compound & space group & system & method & remark & result \\
\hline
TiPdCdZn & Pmm2 & - & rSCAN & doubtful: the average over energy may be far from the value at the Fermi level itself, and can even change the other way & density of states within about 0.4 eV of the Fermi energy 0.663 states/eV per atom \\
Ta2CN & P-6m2 & 1 + 1 superlattice & PBE & - & density of states within about 0.4 eV of the Fermi energy 0.508 states/eV per atom \\
Hf2ZrCBN & Pm & 1:1 superlattice & WC & - & density of states within about 0.4 eV of the Fermi energy 0.185 states/eV per atom \\
WGeSi & I4mm & - & PBE & - & density of states within about 0.4 eV of the Fermi energy 0.210 states/eV per atom \\
ordered Ta0.5Nb0.5As0.5P0.5 & Pmn21 & 2:2 superlattice & PBE & - & density of states within about 0.4 eV of the Fermi energy 0.245 states/eV per atom \\
ordered CoCuAl0.5In0.5 & P3m1 & 1:1 superlattice & PBE & - & density of states within about 0.4 eV of the Fermi energy 0.900 states/eV per atom; spin polarization near EF -54.36 %; maximum local spin moment 1.491 μB \\
Ni2SnBi & P-6m2 & 3:3 superlattice & LAK & - & density of states within about 0.4 eV of the Fermi energy 0.516 states/eV per atom \\
L10 NiPd & - & 1:1 superlattice & PBEsol & - & density of states within about 0.4 eV of the Fermi energy 1.495 states/eV per atom; spin polarization near EF -60.05 %; maximum local spin moment 0.806 μB \\
TiRuRhCo & Pmmm & - & rSCAN & - & density of states within about 0.4 eV of the Fermi energy 1.060 states/eV per atom \\
TaWN2 & P-6m2 & - & r²SCAN & - & density of states within about 0.4 eV of the Fermi energy 0.391 states/eV per atom \\
B2 MgLi & Pm-3m & - & PBE+D4 & - & density of states within about 0.4 eV of the Fermi energy 0.407 states/eV per atom \\
LiAg2Ge & Fm-3m & - & LAK & - & density of states within about 0.4 eV of the Fermi energy 0.230 states/eV per atom \\